1. RuPoBr6 (space group P1, No. 1): r²SCAN+rVV10 energy of formation -0.42 eV/atom
2. Ti2FeNi3ZnSn (space group R3m): DFT-r2SCAN density 7.99 g/cm³, energy above competing phases 97 meV/atom, cohesive energy 4.42 eV/atom, states at Fermi level 0.61 per eV per atom
3. kesterite Ag2ZnSiS4: r²SCAN+rVV10 net moment 0.00 μB/atom
4. Li2NiO2 (space group Cmc2_1, No. 36): r²SCAN+U density 4.10 g/cm³, energy above competing phases 72 meV/atom
5. Mg2MnAl3 (space group Pmna, No. 53): DFT-r2SCAN largest atomic moment 3.06 μB, magnetisation 0.00 T, size of the spin polarisation at Fermi level 0.00 %, lead of parallel spins over the best other order -54.3 meV per magnetic atom
6. Fe3Ge (space group Fm-3m), (311) surface: DFT-r2SCAN work function 4.37 eV
7. CaCdVO3Te (space group P2_1, No. 4): r²SCAN+rVV10 (remark: the magnetic order is undecided) net moment 0.07 μB/atom
8. Bi3SbTe6 (space group R-3m, No. 166): r²SCAN+rVV10 net moment 0.00 μB/atom